| crystal | symmetry | method | magnetization M [Bohr magnetons per atom] |
|---|---|---|---|
| LaLuAl₂O₆ | R32, rhombohedral | r2SCAN meta-GGA | 0.0 |
| NaCaCl3 | Cmcm | GGA-PBEsol | 0.0 |